We ran DFT-r2SCAN on IrRuGeSi [Pmn21] (remark: doubtful: it includes the strain energy of another functional's geometry) and found that its formation energy is -0.48 eV/atom.